Simulation summary

formula & space group & theory & average Bader charge of Ge [e] & average Bader charge of C [e] & average Bader charge of H [e] & average Bader charge of S [e] \\
\hline
C$_{18}$H$_{34}$Ge$_{4}$S$_{2}$ & P$\bar{1}$ & r2SCAN+rVV10 & 1.17 & -0.34 & 0.03 & 0.20 \\